Simulation summary

We ran HISS on B_Si with additional H near the SiO2/Si(001) interface of model 2 (8.0 Å on the silicon side of interface no. 1) (remark: one site in one model; not checked against measurements) and found that its E_b(H) at constant q = -1 (vs. free H atom, E_b > 0 means bound) is 0.89 eV, its H binding energy with respect to the isolated atom, Fermi energy at the valence-band edge of Si (positive if binding is favourable) is 2.57 eV, its E_b vs. free H atom (E_F at Si midgap, positive if bound) is 1.86 eV and its H detachment energy to a free atom (electron chemical potential at the Si conduction band bottom, positive if bound) is 1.16 eV.